compound; space group; case; theory; remark; result
chalcopyrite AgInSe2; I-42d, No. 122; Si on the Ag site, substitution level 1/10; AM05; doubtful: it includes the strain energy of another functional's geometry; ΔE_sub 2.1 eV
Ga2In5Sn4; C2/m, No. 12; -; r²SCAN; -; average DOS within approximately ±0.4 eV of the Fermi level 0.446 states/eV per atom
Bi2InSe4; R-3m, No. 166; 2D sheet, 2 ML; HSE06+D3(BJ); -; work function Φ 4.9 eV
YPt6Ga; P4/mmm; Pd substituting for Pt (next to 2 Ga, 8 Pt and 2 Y), 1 in 24; HLE17; -; average DOS within approximately ±0.4 eV of the Fermi level 0.549 states/eV per atom
BaCa2PtSr; P2/m, No. 10; La on the Ca site, substitution level 1/12; r²SCAN+D3(BJ)-ATM; -; ΔE_sub -0.1 eV
Cu2GeHgSe2Te2; C2, No. 5; In on the Hg site, substitution level 1/4; vdW-DF3-opt2; -; average DOS within approximately ±0.4 eV of the Fermi level 0.194 states/eV per atom
Ba2ZnBi2; Cmc21; (100) surface, 4.9 Å film; EV93; -; valence band maximum below the vacuum level 2.4 eV
Cr3N2; -; slab model of the (0001) surface, thickness t ≈ 7 Å; TM; -; work function Φ 5.6 eV
AgCa2Sn4Zn3; C222, No. 21; Ge on the Sn site (site 2 of 3), substitution level 1/12; optB86b-vdW; -; average DOS within approximately ±0.4 eV of the Fermi level 0.264 states/eV per atom
CaIn2Pd4Sn; R-3m, No. 166; -; r²SCAN; -; average DOS within approximately ±0.4 eV of the Fermi level 0.324 states/eV per atom
marcasite-type RuP2; Pnnm; -; OFR2; -; ΔEf -0.7 eV atom⁻¹
F8Ge2Zr; C2/m, No. 12; -; r²SCAN+rVV10; -; calculated lowest direct bandgap 4.816 eV
Cu2Ni3; R-3m, No. 166; (10-11) slab, 8.5 Å thick; optB88-vdW; -; net spin moment 0.3 μB/atom
Pb3SSeTe; C2/c, No. 15; -; HSE12s; -; calculated energy gap 0.7 eV
Cd4SSe2Te; R3m, No. 160; neutral Cd vacancy (next to 3 S and 1 Se), 32-atom cell, chemical potentials of the pure elements; WC; doubtful: it includes the strain energy of another functional's geometry; defect formation energy 3.2 eV
AlCoIrMn; F-43m, No. 216; (110) slab, 10.3 Å thick; GGA-PBEsol; -; "average DOS within approximately ±0.2 eV of the Fermi level 0.854 states/eV per atom; DOS spin polarization near EF 35.79 %; largest local magnetic moment (spin contribution) 3.277 μ_B"
Mg2SiZn; Amm2, No. 38; -; HISS; -; calculated energy gap 0.0 eV
Ga2LaNi2Sc; P-3m1, No. 164; (10-10) slab, 3.7 Å thick; PBEsol+DMFT; -; calculated energy gap 0.0 eV
SbSiTe3; R-3, No. 148; 2D sheet, 4 ML; rVV10; -; EA 4.4 eV
Mg3Si2; P4/mbm, No. 127; -; LAK; -; average DOS within approximately ±0.4 eV of the Fermi level 0.249 states/eV per atom
HfTiV2O8; Cmmm; (010) surface, 9.9 Å film; r²SCAN; -; "mean nearest-neighbor separation 1.895 Å; film thickness (nucleus to nucleus) 8.848 Å; closest atom–atom distance 1.796 Å"
AgCu8Se6; R-3, No. 148; -; r²SCAN+SOC; -; average DOS within approximately ±0.4 eV of the Fermi level 0.544 states/eV per atom
CdPd5; C2/m, No. 12; -; r²SCAN; -; volume per atom 16 Å³/atom
O6ThTiZr; Cm, No. 8; (010) slab, 5.8 Å thick; HISS; -; EA 1.8 eV
Ag3Sr2Zn; Fmmm, No. 69; -; r²SCAN; -; "a 8.380 Å; unit-cell parameter b 9.326 Å; cell parameter along the c axis 16.18 Å"
GeIrSr2; Amm2, No. 38; -; r²SCAN+SOC; -; "average DOS within approximately ±0.2 eV of the Fermi level 0.509 states/eV per atom; ⟨vF⟩ 4.235 10⁵ m/s"
As2Cs7I2Rb; Pm, No. 6; -; GGA-PBEsol; -; ΔEf -0.8 eV atom⁻¹
AgAu6Mg; P-6m2, No. 187; -; optB86b-vdW; -; average DOS within approximately ±0.4 eV of the Fermi level 0.305 states/eV per atom
CSi10Sn; Pm, No. 6; Ga on the Si site (site 10 of 10), substitution level 1/40; GGA-PBEsol; -; ΔE_sub 0.5 eV
AlCrN2Ti4; P-6m2, No. 187; neutral Cr-on-Al antisite, 32-site supercell; mBEEF; -; "average DOS within approximately ±0.4 eV of the Fermi level 0.561 states/eV per atom; DOS spin polarization near EF 14.01 %; largest local magnetic moment (spin contribution) 3.386 μ_B"
Ca2CuFeO3S; -; slab model of the (100) surface, about 8 Å thick, with cobalt in place of the outermost iron; HSE; -; calculated energy gap 0.0 eV
CaGe2O7Zr; C2, No. 5; -; WC; -; electron effective mass 0.50 m_e